Cu4Zn2SiGeS8 (Pm), on the lattice of Cu4Cd2SiGeS8 by r²SCAN => calculated minimum direct energy gap 0.867 eV